According to r²SCAN, BaPb(CN₂)₂ [#166] has a theoretical density of 4.66 g/cm^3, an energy above the lowest-energy combination of other phases of 65 meV per atom and a cohesive energy of the solid of 5.31 eV/atom.